First-principles data

At the BEEF-vdW, on RPBE's structures level, the (100) surface plane of Mn (manganese metal) (space group P4_132) (remark: relaxed again to a volume 13% smaller than its try's) shows an adsorption energy ΔE_H calculated with the BEEF-vdW functional of -0.57 eV, an adsorption energy ΔE_N calculated with the BEEF-vdW functional of -1.47 eV and a BEEF-vdW adsorption energy of H relative to that of N of 0.89 eV.